First-principles data

When the reaction Mo(C6H6)2* → Mo(cyclo[CCHCHCHCHCH])(C6H6)* + H* on Mo(321) precovered with 1.2 C6H6 per nm² (1.67 nm² cell) is calculated with optB88-vdW//rev-vdW-DF2 (remark: the same calculation in rev-vdW-DF2 missed its lab check on clean surfaces' barriers; the clean surface was searched harder than the layer; DFT didn't follow the whole path), the transition-state energy relative to that on the clean surface, both referenced to the gas phase is 0.94 eV. We ran RPBE//rev-vdW-DF2 on the reaction Ir(C2H4)2(Cp)* → Ir(C2H4)(Cp)* + C2H4* on Ir(211) precovered with 4.4 CO per nm² (surface cell area 1.82 nm²) (remark: the barrier may be far too high, as the path may not begin at the reactant's lowest pose; the clean surface was searched harder than the layer; the clean surface's cell may differ in width; the clean surface's value is doubtful) and found that its transition-state energy relative to that on the clean surface, both referenced to the gas phase is 2.84 eV. We ran rev-vdW-DF2 on the reaction Ru(cymene)(chd)* + O* → Ru(cyclo[C(CH(CH3)2)CHCHC(CH2)CHCH])(chd)* + OH* on Ru(0001) precovered with 7.5 O per nm² (1.59 nm² cell, chd: 1,3-cyclohexadiene, cymene: p-cymene) (remark: this method missed its lab check on clean surfaces' barriers; it binds differently on the clean surface; the clean surface's cell may differ in width) and found that its transition-state energy relative to that on the clean surface, both referenced to the gas phase is 1.44 eV. We ran r2SCAN+rVV10//rev-vdW-DF2 on adsorbed CH3CH2OH → adsorbed CH3CHOH + adsorbed H on Rh(111) bearing 2.5 Me-amd ligands per nm² (1.57 nm² cell, Me-amd: N,N'-dimethylacetamidinate) (remark: the same calculation in rev-vdW-DF2 missed its lab check on clean surfaces' barriers; the slab's lower magnetic state isn't used; it binds differently on the clean surface; the clean surface's cell may differ in width) and found that its transition-state energy relative to that on the clean surface, both referenced to the gas phase is 0.04 eV. When Cl elimination from adsorbed SiH3Cl to adsorbed SiH3 on Si-terminated Mo3Si(110) already carrying 8.9 Cl/nm² (surface cell area 1.35 nm²) is calculated with rev-vdW-DF2 (remark: this method missed its lab check on clean surfaces' barriers; the saddle has no imaginary mode on a rigid slab; the layer rearranges into a higher form than its reference, and a lower one may exist; DFT didn't follow the whole path; it binds differently on the clean surface), the transition-state energy relative to that on the clean surface, both referenced to the gas phase is 3.78 eV.